Simulation summary

[ωB97M-V//ωB97X-D3(BJ)] the gas-phase dissociation MoOCl2 → MoOCl + Cl (remark: not checked against measurements): ΔE_diss(0 K) = 4.40 eV
[r2SCAN+rVV10] clean (0001) facet of Ru, reaction HfCp2Cl2 → Hf(C5H5)2Cl* + Cl* (HfCp2Cl2 = dichlorobis(cyclopentadienyl)hafnium) at a full inhibitor layer of butanethiol (bound by BuSH → C4H9S* + ½ H2; 5.7 per nm²), less one molecule per cell,, 1.57 nm² cell (remark: its electronic state is in doubt): net Bader charge of the reacting Ru atom at the TS = 0.13 e, net Bader charge of the reacting Hf atom at the TS = 1.98 e, net Bader charge of the reacting Cl atom at the TS = -0.63 e
[RPBE + defect scattering theory] PtAl2 in Fm-3m, off-center N on Pt's site (remark: not checked against measurements): residual resistivity per atomic percent in the dilute limit = 14.0 μΩ cm per at.%
[B2GP-PLYP-D3(BJ)//ωB97X-D3(BJ)] gaseous Mn(OAc), name: (acetato)manganese (remark: not checked against measurements): IE_v = 7.24 eV, IP_ad = 7.03 eV, electron affinity (vertical) = 0.64 eV, EA_adiab = 0.80 eV, vertical detachment energy of the anion = 1.15 eV
[r2SCAN+rVV10] Hf2Si2O5N2 glass, reaction Si-N + H2O → Si-OH + H-N of one molecule with one Si-N bond, at one 1.7 Å bond picked as typical, with the attacked Si bonded to 2 O and 2 N, and the leaving N to 3 Si at angles of 122° and 123° to the bond, at the transition state (remark: a learned potential made the glass; other bonds change too; the highest of 2 saddles; the attacked bond doesn't fully break; a higher saddle may lie on the way): net atomic charge on the attacked Si (Bader) = 3.15 e, q_Bader(leaving N) = -2.10 e, net Bader charge on the reacting molecule's O = -1.34 e, q_Bader(transferred H) = 0.50 e
[HSE06] gamma-molybdenum monocarbide in P-6m2, hexagonal, r2SCAN structure: Sharvin conductance per unit area through the (0001) plane = 0.291 ×10¹⁵ S/m², Sharvin conductance per unit area through the (10-10) plane = 0.380 ×10¹⁵ S/m², Sharvin conductance per unit area through the (11-20) plane = 0.382 ×10¹⁵ S/m², Sharvin conductance per unit area through the (10-11) plane = 0.381 ×10¹⁵ S/m²
[rev-vdW-DF2//r2SCAN+rVV10] chlorine-terminated m-HfO2(-111) with a Cl surface density of 9.2 nm⁻², reaction Hf* + 4 Cl* + 2 NH3(g) → Hf vacancy + HfCl4(NH3)2(g) at a top Hf atom (originally bonded to 4 O and 3 Cl), 1.31 nm² cell (remark: not checked against measurements; includes the strain of a crowded layer; may include a rearrangement of the surface): energy of the overall reaction per atom removed = -1.02 eV
[LC-ωPBE-D3(BJ)/SMD//B3LYP-D4 with no outer waters] binding of the CH2N5⁻ anion to [Cd(H2O)7]²⁺ yielding [Cd(CH2N5)(H2O)5]⁺ + 2 H2O in water, ligand, in any protonation state: 5-aminotetrazolate (remark: the same calculation in ωB97M-V/SMD missed its lab check; the method's mean absolute error on like measurements is 8.8 log units): log10 of the association constant at 25 °C = 7.0
[LAK ΔSCF on r2SCAN geometries] amorphous InGaZnO_x (In/Ga/Zn molar ratio 1/2/1), Zn atom (neighbours O at 1.84, 1.88 and 1.90 Å; nearest metal Zn at 3.02 Å; 2.11 Å from the defect) at an O vacancy (charge +2; the missing O was bonded to 2 Ga and 1 Zn; nearest metals Zn at 2.1 Å, Ga at 2.7 Å, Ga at 2.9 Å, Ga at 3.3 Å and Ga at 3.3 Å) (remark: not checked against measurements; a learned potential made the glass; includes a lasting rearrangement of the glass; without the cell's charged background, about 0.2 eV higher per unit of positive charge): Zn 2p core-level binding energy shift relative to the Zn average in the defect-free film = 0.37 eV
[RPBE on rescaled r2SCAN geometries] ruthenium aluminide in Pm-3m, cubic, freestanding [100]-oriented nanowire, 1.84 nm in diameter,, 60 atoms per repeat, as Al30Ru30 (remark: not checked against measurements): excess energy with respect to bulk at 0 K = 0.418 eV per atom, effective surface energy γ_eff at 0 K (excess energy per nominal area) = 2.27 J/m²
[r2SCAN] SnO2:Nb (P42/mnm, 6.25% of the Sn sublattice, [Nb] = 1.7×10²¹ cm⁻³), periodic array of neutral dopants, at the undoped r2SCAN lattice, no spin-orbit coupling (remark: the same calculation in HSE06 missed its lab check; dopant states pin the Fermi level, so the carrier count is an estimate): calculated dopant-induced band-gap change ΔE_g between host-derived band edges = 0.241 eV
[r2SCAN] reduced-density amorphous InGaZnO4 (ρ = 4.75 g cm⁻³), Zn atom (bonded to 4 O; 3.38 Å from the defect) at an O vacancy holding one H (charge -1; as H on metal; the missing O was bonded to 1 In, 2 Ga and 1 Zn; nearest metals Ga at 1.9 Å, Ga at 2.2 Å, In at 2.3 Å, Ga at 2.9 Å and Zn at 3.0 Å) (remark: such values missed their lab check; a learned potential made the glass; metals trap two of the electrons, and in HSE06 such forms are almost never as stable as charge +1): ⁶⁷Zn C_Q = 18.3 MHz, EFG asymmetry parameter η = 0.81